compound & symmetry & functional & result \\
\hline
C6H10EuN3O11P2 & C2/c, #15 & r²SCAN+rVV10 & nearest-neighbour bond length d(Eu–O) 2.30 angstrom \\
intermetallic CrMnPt2 & Pmmm, #47 & DFT-r2SCAN & average Bader charge of Cr 0.99 e; average Bader charge of Mn 0.90 e; average Bader charge of Pt -0.94 e \\
YV2Si2 (yttrium vanadium silicide) & I4/mmm, #139 & DFT-r2SCAN & NN Si–Si separation 2.42 angstrom; nearest-neighbour bond length d(V–Si) 2.50 angstrom; nearest-neighbour bond length d(Y–Si) 2.99 angstrom \\
Li2CeFeH8 & P2/m & DFT-r2SCAN & ε″ (interband, 3 eV) 2.3; ε″ (interband, 5 eV) 5.1 \\